Simulation summary

r2SCAN and r2SCAN+rVV10 predicts that GeSeTe in P1, No. 1 has a static permittivity of 17.0.

DFT (r2SCAN) gives O25Ta9V in I-4, No. 82 a static permittivity of 41.9.